r2SCAN meta-GGA run on Al on the Ni site at the (101) twin boundary in MnP-type NiSi, GB solute coverage = 0.99 atoms nm⁻² (remark: not checked against measurements; a lower structure may exist) finished: E_seg (best site, relative to the matching site in bulk NiSi, negative if bound) = -1.74 eV